crystal	symmetry	functional	mean Bader basin volume (Mg) [Å³]	mean Bader basin volume (Au) [Å³]	mean Bader basin volume (Sb) [Å³]
Au2MgSb	P4/mmm, tetragonal	r2SCAN	6.0	25.0	23.8